Simulation summary

When wurtzite-structure AlN containing 12.5 at.% strontium and 12.5 at.% hafnium relative to total cations (stress-free, one quasi-random Al36Sr6Hf6N48 cell, uniform polarization reversal through the layered hexagonal structure) is calculated with LDA (remark: not checked against measurements), the total energy change on polarization reversal with the dopant configuration frozen is -14.8 meV per formula unit and the switched charge density along c divided by two (Ps) is 118.9 μC cm⁻².
We ran HSE on an O vacancy near the interface of amorphous Y2O3 on amorphous SiO2 (4.3 Å into the amorphous Y2O3 from interface 1, at a site bonded to 3 Y) (remark: one site in one model) and found that its M_tot (spin) for charge state +1 is 1 μ_B, its R_min(Y-Y) across the vacancy (charge +1) is 3.60 Å and its highest Hirshfeld atomic spin density, on Y, q = +1 is 0.23 μ_B.
We ran r²SCAN on an O atom (bonded to 1 In and 3 Zn; to 2 In and 2 Zn without the defect; 3.70 Å from the defect) at an O vacancy holding one H (charge -1; as H on metal; the missing O was bonded to 1 In and 3 Zn; nearest metals Zn at 1.9 Å, Zn at 2.1 Å, Zn at 2.1 Å, In at 2.2 Å and Zn at 3.1 Å) in amorphous InZnO_x (In/Zn = 1/3) (remark: not checked against measurements; a learned potential made the glass; it may ionize in a larger cell; metals trap two of the electrons, and in HSE06 such forms are almost never as stable as charge +1; without the cell's charged background, about 0.2 eV higher per unit of positive charge; with the core hole its sign may differ) and found that its O 1s binding energy shift in the initial-state approximation, relative to the O mean in the pristine film is -0.13 eV and its initial-state contribution to the O 1s binding energy shift, referenced to the same atom with no defect present is -0.20 eV.
We ran PBEsol on rescaled r2SCAN geometries on C trapped at a vacancy of Al in Ru2Al3 (space group I4/mmm) (the lowest of the inequivalent Al sites) (remark: not checked against measurements) and found that its base-10 logarithm of the number of vacancies per host atom needed to bind half of the carbon atoms at 100 °C is -31.1, its base-10 logarithm of the number of vacancies per host atom needed to bind half of the carbon atoms at 400 °C is -17.5 and its base-10 logarithm of the number of vacancies per host atom needed to bind half of the carbon atoms at 800 °C is -11.2.
We ran LAK on r2SCAN geometries on an H atom (of a hydroxyl; nearest O at 0.971 and 2.05 Å; its O has Zn at 2.07 Å (which has 4 O), Zn at 2.07 Å (4 O), In at 2.45 Å (4 O)) at interstitial H (charge -1; as a hydroxyl; nearest metals Zn at 2.4 Å, Zn at 2.4 Å, Ga at 2.8 Å, In at 2.9 Å and Ga at 3.0 Å) in amorphous In-Ga-Zn-O (In:Ga:Zn = 2:1:1) (remark: such values missed their lab check, which had only other elements; a learned potential made the glass; it may ionize in a larger cell; metals trap two of the electrons, and in HSE06 such forms are almost never as stable as charge +1) and found that its quadrupolar coupling C_Q(²H) is 0.279 MHz and its quadrupolar asymmetry is 0.04.
When a silver-on-zirconium substitution (AgZr) in baddeleyite (ZrO2) (charge +2, spin 1/2, about C1 symmetry) is calculated with PBEsol on HSE06 geometries (remark: a lower, rearranged state exists), the summed spin population Σρ(Ag) is 0.00 electrons, the summed spin population Σρ(O) is 1.03 electrons and the summed spin population Σρ(Zr) is -0.03 electrons.
When an MFM capacitor at V = 0 (film: Pca21 Hf0.5Zr0.5O2 (001), both electrodes: TiN (111) with Ti termination) (8 cation planes thick, ordered alloy, rock-salt TiN strained to fit the film, abrupt single-domain model, polarization counted from cubic fluorite, with 1/2 O removed and 1/2 N added for each outermost cation at its top interface, polarized toward the top interface, planes counted from the interface that the polarization points away from) is calculated with r2SCAN+rVV10 (remark: not checked against measurements; the film became distorted at an interface), the Bader charge averaged over the cations in cation plane 7 is 2.54 e and the Bader charge averaged over the cations in cation plane 8 is 2.00 e.
We ran r2SCAN + one-dimensional multiphonon theory with HSE06 coupling on Co on Ti's site in tetragonal SrTiO3 (space group I4/mcm) (net spin 2 μB at charge +1 and 1 μB at charge 0) (remark: the same atoms are lower as another defect; the spin is unsure; depends on the cell's size; may include a distortion of the host itself; from an extrapolated curve; other routes probably dominate; such values missed their lab check badly, and real capture can be far faster) and found that its electron trapping cross-section at 300 K, direct multiphonon mechanism, trap charge +1 before capture is 5.1e-22 cm².
We ran r²SCAN on an N dangling bond (backed by two Si) with added F near the interface of Si3N4 on the polar faces of Al0.25Ga0.75N (1.8 Å into the amorphous Si3N4 from interface 2, the N face, (000-1), of Al0.25Ga0.75N against Si3N4) (remark: one site in one model; a metastable level in HSE06; the glass itself may hold the carrier; a lower structure may be missing; a nearby site is lower; a lower state of another sort isn't counted; the carrier is trapped on other atoms nearby; the same calculation in HSE06 missed its lab check) and found that its +1/0 trap level above the Al0.25Ga0.75N valence band edge is 0.75 eV.
When an O atom (bonded to 3 In and 1 Ga; 3.57 Å from the defect) at an O vacancy (charge 0; the missing O was bonded to 3 In and 1 Ga; nearest metals Ga at 1.6 Å, In at 2.0 Å, In at 2.6 Å, In at 2.6 Å and In at 3.6 Å) in amorphous In-Ga-Zn oxide (In:Ga:Zn = 3:2:1) is calculated with r²SCAN (remark: such values missed their lab check; a learned potential made the glass), the oxygen-17 quadrupolar coupling C_Q is -2.40 MHz and the quadrupolar asymmetry is 0.31.
When an iridium-on-hafnium substitution (IrHf) in m-HfO2 (charge 0, spin 1/2, about C1 symmetry, nucleus: Ir with 6 O at 1.94 to 2.13 Å, part of the defect and with the most spin) is calculated with HSE (remark: transition-metal guests' couplings missed their lab check; much of the isotropic part may be the PAW potential's error; the PAW potential made test molecules' isotropic parts too large; the orbital term is left out, and may be large; the isotropic part lacks core polarization; in a test radical the isotropic part was over 25% off the all-electron value), the principal ¹⁹³Ir hyperfine coupling constant (smallest in magnitude) is -18.5 MHz, the principal ¹⁹³Ir hyperfine coupling constant (second largest in magnitude) is -56.6 MHz and the principal value of A(¹⁹³Ir) with the largest magnitude is -97.2 MHz.
When zinc blende AlN with Ga on 12.5% of the cation sites and Y on 12.5% of the cation sites (stress-free, one quasi-random Al36Ga6Y6N48 cell) is calculated with r²SCAN (remark: not checked against measurements), the cell length a is 4.495 Å.
We ran LAK on r2SCAN geometries on an O atom (bonded to 1 In and 2 Ga at 1.95 to 2.28 Å) in amorphous InGaO_x (In/Ga = 2/1) (defect-free, quenched sample 3) (remark: such values missed their lab check; a learned potential made the glass) and found that its oxygen-17 quadrupolar coupling C_Q is -4.55 MHz.
When the reaction RuF5* + H* → RuF4* + HF* on Ru/Si-terminated CsCl-type RuSi(110) precovered with 10.3 H per nm² (0.97 nm² cell) is calculated with harmonic transition-state theory on rev-vdW-DF2 (remark: this method missed its lab check on clean surfaces' barriers; the layer rearranges into a higher form than its reference, and a lower one may exist; it may split as it lands; an adsorbed state may be short-lived; the barrier may be far too high, as the path may not begin at the reactant's lowest pose; the surface itself rearranges; a lower path, on which other bonds change too, may exist; may be too fast, as any rise to the separated fragments isn't counted), the log10 of the forward rate constant in s⁻¹ at 200 °C, per site at unit coverages is -13.2, the log10 of the forward rate constant in s⁻¹ at 300 °C, per site at unit coverages is -8.9 and the log10 of the forward rate constant in s⁻¹ at 400 °C, per site at unit coverages is -5.8.
When a solute Si atom at the coincidence boundary between the (0001) faces of Ru and Ti (one solute atom per 1.01 nm², matched at 16:13 surface cells, rotated by 13.9°, Ti strained by 2.2% and 2.2%) is calculated with r²SCAN (remark: not checked against measurements; an idealized interface, with no sites tried inside the Ti; a lower structure may exist; the conductor would break within itself first), the surface segregation energy of the solute at the Ti fracture surface relative to a substitutional site in bulk Ru (negative = favorable) is 0.15 eV.
We ran r²SCAN on cubic CdTe (space group No. 216) (in uniaxial strain normal to (100), lateral lattice held) (remark: not checked against measurements; approximate; only a few wavevectors were tested) and found that its σ_true at first loss of stability (by phonon softening) is 9.44 GPa and its engineering strain at which the crystal first becomes unstable in tension is 26.0 %.
We ran RPBE//rev-vdW-DF2 on O2/Rh(211) (methylcyclopentadienyl precoverage 1.7 nm⁻²) (1.78 nm² cell) (remark: the same calculation in rev-vdW-DF2 missed its lab check on clean surfaces; the layer rearranges into a lower form than its reference; it may split as it lands) and found that its adsorption energy ΔE_ads (exothermic negative) is -1.73 eV.
When La migration by the vacancy mechanism in Re (space group P63/mmc) (on Re's site, paired with a vacancy of Re) is calculated with optB86b-vdW on r2SCAN geometries (remark: not checked against measurements; may not be converged with the cell's size), the binding energy of the solute–vacancy pair (positive values mean binding) is 1.89 eV.
We ran RPBE//rev-vdW-DF2 on the reaction Ir(MeCp)(cod)* → Ir(cyclo[CCH2CH2CHCHCH2CH2CH])(MeCp)* + H* on Ir(111) precovered with 5.0 O per nm² (1.61 nm² cell, cod: 1,5-cyclooctadiene) (remark: any barrier to entering the layer is left out) and found that its saddle-point energy with respect to the gaseous reactant is 1.57 eV.
We ran DD-r2SCAN on Al on Zn's site next to a vacancy of S in zinc-blende ZnS (space group F-43m) (in its lowest form at each charge) (remark: the pair may not be bound; not checked against measurements) and found that its (+/−) charge transition level above the VBM is 2.78 eV, its shift per unit pressure of the (+1/-1) defect level measured from the valence band edge, ET − EV is -35 meV/GPa and its linear pressure coefficient of E_CBM − ε(+1/-1) is 97 meV/GPa.
When the reaction Rh(CH2CHCH2)(CO)2* → Rh(CH2CHCH2)(CO)* + CO* on Si-terminated MnP-type RhSi(011) (axes b < a < c) precovered with 3.8 CH2CHCH2 per nm² (1.58 nm² cell) is calculated with rev-vdW-DF2 (remark: this method missed its lab check on clean surfaces' barriers; the layer has a lower arrangement that the search missed; the layer rearranges into a higher form than its reference, and a lower one may exist; the clean surface's value is doubtful), the ΔEa,app (covered − clean), with gas-phase reference states is 0.93 eV.
When orthorhombic Pca2₁ Hf0.5Zr0.5O2 (clamped to the polar phase's (101) plane at +3% biaxial strain, in its own lowest orientation, one quasi-random Hf16Zr16O64 cell) is calculated with GGA-PBEsol (remark: not checked against measurements), the calculated electronic band gap is 3.89 eV.
When a surface Cu atom (bonded to 8 Cu, and to C and Al of the adsorbate; 0.2 Å above the adsorbate-free surface's top heavy atom) beside the adsorbed product of the step AlMe3 → AlMe2* + Me* on clean Cu(100) (coverage 0.99 per nm²) is calculated with r2SCAN+rVV10 (remark: the product may have lower forms), the min. Cu-Cu bond distance is 2.55 Å, the longest Cu-Cu bond distance is 2.59 Å, the Cu–C(ads) bond length is 2.38 Å and the Cu–Al(ads) bond length is 2.51 Å.
When BaZrO3 in the perovskite structure with 1 Sc and 1 F substituting for Zr and O, respectively, per 8 f.u. (lowest arrangement found, stress-free, space group Pm) is calculated with r2SCAN+rVV10 (remark: not checked against measurements; its symmetry isn't settled), the mean distance between barium and its coordinating neighbours is 2.956 Å, the shortest Ba bond length is 2.856 Å, the Ba effective coordination number is 11.8, the largest Ba displacement magnitude u_max from ideal positions is 0.05 Å, the mean distance between zirconium and its coordinating neighbours is 2.095 Å and the shortest Zr bond length is 1.974 Å.